crystal & symmetry & theory & remark & formation energy per atom [eV atom⁻¹] \\
\hline
monoclinic ordered CdTe0.25Se0.25S0.5 & Cm & PW91 & doubtful: it includes the strain energy of another functional's geometry & -0.58 \\